Cd₄HgS₂TeSe₂ (Cm, No. 8)
functional: Stillinger-Weber (force field)
K_0: 54 GPa

Si₅C (P-3m1, No. 164), Ge on the C site, 1 in 6
functional: HSE06 hybrid DFT
DOS near E_F (about ±0.4 eV): 0.020 states/eV per atom

Mg₆Pd₅Sn (Immm, No. 71)
functional: optPBE-vdW
DOS near E_F (about ±0.4 eV): 0.334 states/eV per atom

Ga₂Al₂NP₃ (11-20) (R3m, No. 160), 7.3 Å film
functional: r2SCAN+D3(BJ)
electron affinity (EA): 3.8 eV